First-principles data

ordered Zr0.5Ti1.5As in I4mm
functional: r2SCAN meta-GGA
energy width ΔE of the hyperbolic window: 0.00 eV
mean imaginary part of the interband dielectric function from 800 to 2500 nm: 34

Nb2PdAu in P4/mmm
functional: r2SCAN meta-GGA
interband contribution to ε_2 at 0.5 eV: 68
interband contribution to ε_2 at 0.75 eV: 43
interband contribution to ε_2 at 1 eV: 39
interband contribution to ε_2 at 1.25 eV: 35
interband contribution to ε_2 at 1.5 eV: 30
interband contribution to ε_2 at 2 eV: 17

Nb4Cr2Si5 in Ibam
functional: r2SCAN meta-GGA
elastic stiffness C11: 322 GPa
elastic stiffness C12: 125 GPa
elastic stiffness C13: 76.3 GPa
elastic stiffness C22: 366 GPa
elastic stiffness C23: 64.3 GPa
elastic stiffness C33: 342 GPa

Nb3Rh2Au in P4/mmm
functional: r2SCAN meta-GGA
remark: metallic, and in good metals electrons carry most of the heat
Pugh's ratio B/G: 2.88
v_l: 5.24 km/s
transverse speed of sound: 2.55 km/s
average sound velocity: 2.87 km/s
Debye temperature (Θ_D): 337 K
minimum lattice thermal conductivity κ_min: 0.90 W m-1 K-1

CuTa4Te4Se4 in F-43m
functional: r2SCAN meta-GGA
Cu 3d electron count per atom (filled states): 9.7
centroid of the occupied Cu 3d PDOS (E_F = 0): -2.47 eV
Ta 5d electron count per atom (filled states): 3.9
centroid of the occupied Ta 5d PDOS (E_F = 0): -2.47 eV
Te 5s electron count per atom (filled states): 1.8
centroid of the occupied Te 5s PDOS (E_F = 0): -11.04 eV

Be4B in P4/nmm
functional: r2SCAN meta-GGA
interband contribution to ε_2 at 3 eV: 12
interband contribution to ε_2 at 5 eV: 12

LaCu10Ag in Pmmm
functional: r2SCAN meta-GGA
volume per atom: 14.4 Å^3/atom

KSrAs in Pnma
functional: r²SCAN+rVV10
heat of formation: -1.01 eV per atom